Computed values

Compound; Space group; Case; Method; Remark; Result
AlMe2(OiPr) adsorbed on amorphous SiO2 with 4.1 OH per nm²; -; coverage 0.69 per nm², reacted: split into AlC4H10O (on O) and CH3 (on Si), 1 Al-C bond opened; ωB97M-V//r²SCAN+rVV10; "the same calculation in r2SCAN+rVV10 missed its lab check; one small patch, and a learned potential made the glass; counts from the monomer, though the vapour can be largely dimers; the surface is metastable, as it has a lower form; other products may be lower"; reactive adsorption energy from the gas (negative if exothermic) -2.26 eV
tetragonal (P42/nmc) HfO2 doped with 6.25 at.% Si (cation basis); -; film constrained in plane to the (001) net of the polar phase, biaxially strained by +2%, own lowest-energy orientation, alloy modeled by one Hf30Si2O64 SQS; r²SCAN+rVV10; the tetragonal cell is distorted, and is tetragonal only on average; "effective coordination number of Si 4.0; mean bond length of Si 1.673 Å; effective coordination number of Hf 6.2; mean bond length of Hf 2.119 Å; effective coordination number of O 2.9; mean bond length of O 2.065 Å"
Rh adatom on freestanding perfect graphene, biaxially stretched by 6%; -; -; r²SCAN+rVV10; not checked against measurements; barrier to pass through the sheet from where it lands 3.76 eV
bare (111) face of platinum; -; "tetrakis(dimethylamido)hafnium adsorbed on a full inhibitor layer of 3-hexyne (bound by hexyne → C6H9* + ½ H2; 3.0 per nm²), 1.67 nm² surface unit cell"; r²SCAN+rVV10; not checked against measurements; molecular adsorption energy (negative if bound) -0.78 eV
Cl substituting for Ni at the metastable form of the coincidence interface of NiAl(110) with N-terminated wurtzite AlN(000-1); -; substitutional at the Ni site under greatest compression, 0.93 nm² per solute, 8:11 supercell matching, rotation 12.4°, in-plane strain in AlN of 3.7% and -2.7%; r2SCAN meta-GGA; "not checked against measurements; an idealized interface, with no sites tried inside the AlN; the clean interface may be only metastable; the solute relaxes over 1 Å off that site"; segregation energy from a substitutional site in bulk NiAl (negative if bound) -2.28 eV
amorphous InGaZnO4 of low density (5.53 g/cm³); -; "In atom (with a share of the trapped electrons; neighbours O at 2.17, 2.20, 2.25, 2.31 and 2.39 Å; nearest metal In at 3.14 Å; 1.89 Å from the defect) at an O vacancy (charge 0; the missing O was bonded to 2 In and 1 Zn; nearest metals In at 1.6 Å, In at 1.9 Å, Zn at 3.4 Å, Zn at 3.4 Å and Zn at 3.5 Å)"; r2SCAN meta-GGA; "such values missed their lab check, which had only other elements; a learned potential made the glass"; "quadrupole coupling C_Q of ¹¹⁵In -121 MHz; field-gradient asymmetry η 0.69"
single Mo adatom on the Co(0001) surface whose outermost layer is one-quarter Si; -; -; RPBE; the added element's arrangement is assumed; "distance to the nearest Co atom (at the easiest hop's saddle) 2.18 Å; height above the clean surface's outermost atom (at the easiest hop's saddle) 1.61 Å; Bader charge (at the easiest hop's saddle) 0.40 e; magnitude of its Hirshfeld spin moment (at the easiest hop's saddle) 0.69 μB"
anatase TiO2; -; (112) film at -1% biaxial strain, space group C2/c, the ideal anatase cell's axes a ≤ b, single domain at 0 K and fixed strain; GGA-PBEsol; the same calculation in r2SCAN+rVV10 missed its lab check; "mean static permittivity 49.8; static permittivity normal to the film 57.2; static permittivity along a 60.2; static permittivity along b 60.2; static permittivity along c 29.0"
amorphous Al2O3 with 7.2 OH per nm²; -; reaction B2H6 → B2H6* (in which its B-H bond parts), 1.11 nm² cell, gas at 10 Pa; transition-state theory on ωB97M-V//r²SCAN+rVV10; "r2SCAN+rVV10 missed its lab check on sticking probabilities; includes a surface proton's move; one patch of a glass that a learned potential made; the slab has a lower form; with estimated vibrations"; "Arrhenius activation energy of the reaction from the adsorbed state (250 °C) 0.52 eV; log10 of the rate constant of the reaction from the adsorbed state in s⁻¹ (250 °C) 7.0; log10 of the forward rate per site in s⁻¹, ignoring the reverse reaction (250 °C) 0.7"
the gas-phase dissociative electron attachment e⁻ + Te(OH)(OMe) → Te(OH) + OCH3⁻; -; -; r²SCAN-D4//ωB97X-D3(BJ); not checked against measurements; thermochemical threshold energy at 0 K 0.79 eV
gas-phase conversion of MoCl4 to Mo(CH3O)Cl3 via protonolysis by CH3OH with release of HCl; -; -; transition-state theory with Eckart tunneling on r²SCAN-D4//ωB97X-D3(BJ); the same calculation in ωB97M-V missed its lab check on rates; "log10 of the rate constant in cm³ molecule⁻¹ s⁻¹ (100 °C, high-pressure limit) -12.8; log10 of the rate constant in cm³ molecule⁻¹ s⁻¹ (200 °C, high-pressure limit) -12.9; log10 of the rate constant in cm³ molecule⁻¹ s⁻¹ (300 °C, high-pressure limit) -12.9; log10 of the rate constant in cm³ molecule⁻¹ s⁻¹ (400 °C, high-pressure limit) -12.9"
reaction Ru(PhEt)* → Ru(cyclo[C(CH2CH2)CHCHCHCHCH])* + H* on Ru(10-15); -; PhEt: ethylbenzene; rev-vdW-DF2; this method missed its lab check; activation barrier from the adsorbed reactant 0.41 eV
surface reaction Ir(CH2CHCH2)* → Ir(CH2CCH2)* + H* on the Si-terminated IrSi(011) surface (axes b < a < c); -; -; rev-vdW-DF2; "this method missed its lab check; the barrier may be too low, as DFT didn't follow the whole path"; activation barrier from the adsorbed reactant 1.30 eV
monoclinic HfO2; -; Al_{Hf}, q = -1, without phonon-carrier scattering, orientational average; PBEsol (partly with r²SCAN force constants) + T-matrix and Boltzmann transport; "the same calculation in r2SCAN missed its lab check on dopants that give free carriers; the defect's scattering is probably a little low; the host's anharmonic force constants fit less well than usual"; "threshold defect concentration (lowering the lattice thermal conductivity at 300 K by 10%) 6.1e+19 cm⁻³; threshold defect concentration (lowering the lattice thermal conductivity at 300 K by 50%) 9.2e+20 cm⁻³"
wurtzite Al0.75Sc0.25N doped with Zr (6.25% of cation sites), charge-compensated by cation vacancies (2.08% of cation sites); -; film orientation (0001), -3% biaxial strain, single quasi-random Al32Sc12Zr3N48 supercell, mono-domain; r2SCAN meta-GGA; not checked against measurements; "piezoelectric constant e33 1.75 C/m²; piezoelectric constant e31 -0.75 C/m²; piezoelectric constant e15 -0.44 C/m²; piezoelectric constant e31,f of a clamped film -1.59 C/m²"
copper film strained to the in-plane lattice constant of bare TaC(100); -; 2 ML; r²SCAN+rVV10; -; "work function 4.30 eV; shortest distance from the first layer to substrate C 1.95 Å; Bader charge per atom of the first layer 0.01 e; magnitude of the top layer's Hirshfeld spin moment per atom 0.00 μB; top layer's d-band centre relative to the Fermi level -2.28 eV"
polar orthorhombic (Pca21) Hf0.5Zr0.5O2 with Ti on 3.12% of the cation sites; -; stress-free, one quasi-random Zr16Hf15TiO64 cell, single domain, axis 1 the long one and 3 along the polarization as counted from fluorite; DFT-LDA; not checked against measurements; "piezoelectric constant e33 -1.66 C/m²; piezoelectric constant e31 -1.42 C/m²; piezoelectric constant e32 -1.63 C/m²; piezoelectric constant e15 -0.23 C/m²; piezoelectric constant e24 0.77 C/m²"
Ir; Fm-3m, No. 225; I_{i}, I at its preferred site, with 6 Ir in its coordination shell; r2SCAN meta-GGA; -; "shortest I-Ir distance 2.36 Å; distance of I from the nearest ideal Ir site 1.93 Å"
(312) twin in MnP-type NiSi; -; -; RPBE; "not checked against measurements; a lower structure may exist"; work of separation 2.21 J/m²
Zr; P6_3/mmc, No. 194; W on Zr's site at the I2 stacking fault on (0001); RPBE on r²SCAN geometries; "not checked against measurements; a lower structure may be missing"; "segregation energy (on the site nearest the fault plane, negative if bound) -0.164 eV; segregation energy (on the lowest site near the fault, negative if bound) -0.175 eV"
O at the Σ11 (113)[1-10] symmetric tilt grain boundary in fcc Cu; -; interstitial, 1.18 solute atoms per nm²; r²SCAN + Landauer transport; "this method missed its lab check on pure metals' clean boundaries; may not be converged"; "specific resistance added to the clean boundary's 0.109 fΩ m²; specific resistance 0.174 fΩ m²; mean electron reflection probability 16.5 %; Landauer conductance per area 0.9471 ×10¹⁵ S/m²"
the aqueous cleavage of the Si-H bond of Si(OH)3-H by F⁻; -; 3 further explicit waters, etchant at 1 mol/L, associative path; r²SCAN-D4/SMD//B3LYP-D4; "this method missed its lab check; the change with temperature is unreliable"; log10 of the Eyring rate per bond in s⁻¹ (80 °C, 1 mol/L of etchant) 2.9
pair of neutral Si and Br atoms in vacuum; -; lowest state found, positive when the dipole vector (− to +) points toward Br; scalar-relativistic r²SCAN; -; "dipole moment (1.1 Å apart) 3.48 D; dipole moment (1.2 Å apart) 3.34 D; dipole moment (1.3 Å apart) 3.19 D; dipole moment (1.4 Å apart) 3.01 D; dipole moment (1.5 Å apart) 2.77 D; dipole moment (1.6 Å apart) 2.47 D"
C-doped InP (F-43m, 6.1×10²⁰ cm⁻³, 3.12% of In sites substituted); -; periodic array of neutral dopants, at the undoped r2SCAN+rVV10 lattice, site symmetry 3m, no spin-orbit coupling; r2SCAN meta-GGA; "not checked against measurements; another form is close in energy, and other methods may prefer it; one dopant per cell can't show mixed charge states"; number of free carriers per dopant in the host's bands 0.00
a-In-Ga-Zn-O (In:Ga:Zn = 3:1:2) containing an H_i defect; -; charge state -1, H bonded to two In atoms (1.79 and 2.06 Å), closest O 2.52 Å away from H; r2SCAN meta-GGA; "a learned potential made the glass; this method's wavenumbers just missed their lab check"; "highest harmonic wavenumber of H 1605 cm-1; Bader charge of H -0.43 e"
NH3 adsorbed on the Mo(110) surface precovered with 5.3 × 10^14 Cl atoms/cm²; -; 1.12 nm² surface supercell; RPBE//rev-vdW-DF2; the same calculation in rev-vdW-DF2 missed its lab check on clean surfaces; "adsorption energy (negative if bound) -0.33 eV; change in adsorption energy from the clean surface (positive if weaker) 0.34 eV"
adsorbed Cl atom on the Si-terminated NbSi2(10-12) surface precovered with 5.2 I atoms/nm²; -; 1.53 nm² surface supercell; rev-vdW-DF2; this method missed its lab check on clean surfaces; "adsorption energy (negative if bound) -3.57 eV; change in adsorption energy from the clean surface (positive if weaker) 0.16 eV"
NO overlayer on TiN(100) with both N and Ti exposed; -; 1.07 nm² surface supercell; RPBE//rev-vdW-DF2; "not checked against measurements; the surface itself rearranges"; "mean adsorption energy per adsorbate (negative if bound) (13.0 per nm²) -0.91 eV; mean adsorption energy per adsorbate (negative if bound) (14.9 per nm²) -0.75 eV"
*SiH3SiHSiH3 → *SiH3SiH + *SiH3 on the Si-terminated (111) facet of CoSi2; -; -; harmonic transition-state theory on r²SCAN+rVV10//rev-vdW-DF2; "the same calculation in rev-vdW-DF2 missed its lab check on barriers; the saddle has no imaginary mode on a rigid slab"; log10 of the backward rate constant in s⁻¹ (300 °C, per site at unit coverages) 9.2
B substituting for one Co atom at a depth of 0.9 Å in Co/Si-terminated CoSi(100); -; structural relaxation displaces boron from the site; BEEF-vdW on rescaled rev-vdW-DF2 geometries; the same calculation in rev-vdW-DF2 missed its lab check on pure metals; segregation energy (from the like site 4.3 Å deep, negative if this site is favored) -0.98 eV
clean Ru(0001) vs. methylated amorphous SiO2 as a proxy for SiOCH, with Si-CH3 and OH densities of 2.8 and 1.4 nm⁻²; -; "initial uptake of bis(acetylacetonato)dicarbonylruthenium after the inhibitor aniline (100 Pa; a full layer wherever it stays), precursor partial pressure 10 Pa"; transition-state theory on rev-vdW-DF2//r²SCAN+rVV10 (no better than guessing on published processes); "this method missed its lab check on sticking probabilities; first steps on ideal surfaces, not a film's selectivity; one patch of a glass that a learned potential made; the limits are for a further step that takes 1 s or no time; the slab may have a lower form; this approach missed its lab check on selectivity; uptake on Ru(0001) may be too high; uptake on SiOCH is rough"; "lower limit of log10 of the uptake rate on Ru(0001) over that on SiOCH (350 °C) 7.9; upper limit of log10 of the uptake rate on Ru(0001) over that on SiOCH (350 °C) 10.7"
amorphous In-Ga-Zn oxide (In:Ga:Zn = 2:3:1); -; O atom (bonded to 3 In and 1 Zn at 2.01 to 2.27 Å), defect-free, quenched sample 1; HSE06 on r²SCAN geometries; "such values missed their lab check; a learned potential made the glass"; quadrupole coupling C_Q of ¹⁷O -1.89 MHz